{"compound": "hcp Mg", "space_group": "P63/mmc", "system": "+1.5% biaxial (0001) strain at constant perpendicular cell length", "method": "GGA-PBEsol", "mean distance to the closest neighbouring atom [Å]": 3.175, "shortest Mg–X distance (X in the first shell) [Å]": 3.175, "distance from Mg to its farthest first-shell neighbor [Å]": 3.229}